{"formula": "an isolated pair of neutral Ge and Rb atoms", "case": "lowest electronic state found, head-on collision, by centre-of-mass energy", "xc": "scalar-relativistic LDA", "remark": "not checked against measurements", "turning-point distance for a collision energy of 1 eV [Å]": 2.174, "turning-point distance for a collision energy of 3 eV [Å]": 1.963, "turning-point distance for a collision energy of 10 eV [Å]": 1.674, "turning-point distance for a collision energy of 30 eV [Å]": 1.393, "turning-point distance for a collision energy of 100 eV [Å]": 1.087, "turning-point distance for a collision energy of 300 eV [Å]": 0.831}
{"formula": "O at the Σ5 (310)[001] symmetric tilt grain boundary in bcc Mo", "case": "one solute atom per 0.78 nm²", "xc": "r²SCAN", "remark": "this method missed its lab check", "E_seg at the most stable segregation site, relative to an interstitial site in bulk Mo (negative if bound) [eV]": -2.18}
{"formula": "isolated neutral O–Bi atom pair", "case": "lowest-energy state found, with respect to the isolated atoms", "xc": "scalar-relativistic CCSD(T)", "remark": "not checked against measurements", "V(r = 0.35 Å) [eV]": 2848.8, "V(r = 0.4 Å) [eV]": 2004.7, "V(r = 0.45 Å) [eV]": 1450.3, "V(r = 0.5 Å) [eV]": 1067.3, "V(r = 0.6 Å) [eV]": 599.2, "V(r = 0.7 Å) [eV]": 352.0}
{"formula": "Si–Si bond cleavage by aqueous HF2⁻ at the (111)-like Si(OH)-Si corner site of the H-terminated Si10 cage cluster", "case": "1 M etchant, 3 more waters treated explicitly, associative channel", "xc": "LC-ωPBE-D3(BJ)/SMD//B3LYP-D4", "remark": "this method missed its lab check; the change with temperature is unreliable", "log10 of the Eyring rate constant per bond (s⁻¹) at 80 °C and 1 M etchant": -2.4}
{"formula": "α-quartz GeO2", "sg": "P3121", "case": "Zr on Ge's site", "xc": "DD-RSH-CAM", "remark": "a charge may not be stable", "emission FWHM at 300 K for electron capture in charge state +1 [eV]": 0.96}
{"formula": "orthorhombic In4NiCa", "sg": "Cmcm, No. 63", "case": "structure optimized with r2SCAN, axes chosen so that b > c > a", "xc": "LAK + Boltzmann transport with a constant mean free path", "remark": "not checked against measurements", "orbital magnetoresistance with the field perpendicular to the current (three-axis average, field × mean free path = 100 T nm) [%]": 2.8, "orbital magnetoresistance with the field perpendicular to the current (three-axis average, field × mean free path = 1000 T nm) [%]": 62, "longitudinal orbital MR (three-axis average, field × mean free path = 100 T nm) [%]": 1.0, "longitudinal orbital MR (three-axis average, field × mean free path = 1000 T nm) [%]": 16}
{"formula": "a free-standing (100) film of 5 cation layers cut from antipolar orthorhombic (Pbca) ZrO2", "case": "indexed on a 10.1 × 5.3 × 5.1 Å cell, bare", "xc": "r2SCAN+rVV10", "remark": "not checked against measurements; it may have no barrier to the lower form; only metastable; the k-mesh can miss a band edge", "ionisation energy on the higher-vacuum-level side [eV]": 7.39, "ionization energy of the surface with the lower vacuum level [eV]": 7.32, "electron affinity of the surface with the higher vacuum level [eV]": 3.60, "electron affinity χ at the face with the lower vacuum level [eV]": 3.53, "calculated VBM–CBM gap (counting any surface states) [eV]": 3.79}
{"formula": "the reaction CH3NC(CH2)NCH3* + O* → CH3NC(CH2)NCH2* + OH* on Ru(10-11)", "xc": "harmonic transition-state theory on optB88-vdW//rev-vdW-DF2", "remark": "the same calculation in rev-vdW-DF2 missed its lab check on barriers", "lg(k_f/s⁻¹) at 200 °C, site-normalised, unit coverages": -0.3, "lg(k_f/s⁻¹) at 300 °C, site-normalised, unit coverages": 2.0, "lg(k_f/s⁻¹) at 400 °C, site-normalised, unit coverages": 3.6, "log10(k_rev/s⁻¹) at 300 °C, per site at unit coverages": 5.1}
{"formula": "coincidence interface of IrAl(110) with Ta-terminated WC-type TaN(0001)", "case": "near-coincidence 9:16 cell, rotated through 5.9°, TaN layer under -0.4% and -4.2% in-plane strain", "xc": "RPBE", "remark": "not checked against measurements; an idealized interface; the partner is strained, as a thick film wouldn't be", "work of cleavage in IrAl, interfacial layer retained at the interface [J/m2]": 3.2}
{"formula": "the gas-phase dissociative electron attachment e⁻ + SiH2(NSi2H6) → SiH2 + NSi2H6⁻", "xc": "r2SCAN-D4//ωB97X-D3(BJ)", "remark": "not checked against measurements", "0 K thermochemical limit for the reaction [eV]": 0.98}
{"formula": "added fluorine atom in amorphous Ta36Si14N50", "case": "ensemble average over cells", "xc": "r2SCAN on a learned potential's geometries", "remark": "a learned potential made the glass", "mean hop length along the easiest endless path [Å]": 1.6}
{"formula": "4H-SiC", "sg": "P63mc", "case": "interstitial C, net spin 1 μB at charge -1 and 0 μB at charge -2", "xc": "HSE", "remark": "such barriers missed their lab check, and real ones can be far lower", "electron capture barrier E_b (classical, CCD, initial charge state q = -1) [eV]": 0.00, "Marcus electron-capture barrier, q = -1 [eV]": 0.00}
{"formula": "C", "sg": "Fd-3m", "case": "Ce on C's site, charge +2", "xc": "HSE", "remark": "from a small supercell, whose images affect the defect strongly", "minimum cerium–carbon separation r_min [Å]": 1.84, "k_stretch(Ce–C) for the nearest C [eV/Å²]": 30.3, "interatomic distance r between Ce and its 2nd–4th closest C atoms [Å]": 1.99, "bond-stretching force constant between cerium and each of its 2nd to 4th closest carbon atoms [eV/Å²]": 23.8}
{"formula": "amorphous In-Ga-Zn oxide (In:Ga:Zn = 5:1:6)", "case": "O atom (bonded to 1 In, 1 Ga and 1 Zn; 2.87 Å from the defect) at an O vacancy holding one H (charge -1; as H on metal; the missing O was bonded to 1 In, 1 Ga and 1 Zn; nearest metals Ga at 1.8 Å, Zn at 2.1 Å, In at 2.7 Å, In at 3.0 Å and Zn at 3.0 Å)", "xc": "r²SCAN", "remark": "not checked against measurements; a learned potential made the glass; it may ionize in a larger cell; metals trap two of the electrons, and in HSE06 such forms are almost never as stable as charge +1; includes a lasting rearrangement of the glass; without the cell's charged background, about 0.2 eV higher per unit of positive charge; with the core hole its sign may differ", "initial-state O 1s core-level shift (CLS) from the mean O binding energy in the defect-free film [eV]": 0.30, "initial-state chemical shift of the O 1s XPS binding energy from the same atom's defect-free value [eV]": 0.08}
{"formula": "dissociative attachment process e + MoCl(OH) → Cl⁻ + Mo(OH) in the gas phase", "xc": "CCSD(T)//ωB97X-D3(BJ)", "remark": "not checked against measurements", "0 K thermochemical limit for the reaction [eV]": 0.71}
{"formula": "the gas-phase ligand exchange TiI4 + AlCl3 → TiClI3 + AlCl2I", "xc": "ωB97X-D3(BJ)", "Ti–Cl internuclear separation for the new bond in the first-listed product [Å]": 2.15, "MBO(Ti–Cl) for the new bond in the first product": 1.23, "Hirshfeld charge of Ti in the first product [e]": 0.23}